Simulation summary

1. molybdenum phosphide Mo8P5 (No. 6): r2SCAN centre of the filled Mo d states -3.03 eV
2. molybdenum nickel phosphide MoNiP8 (No. 163): r2SCAN centre of the filled Mo d states -2.84 eV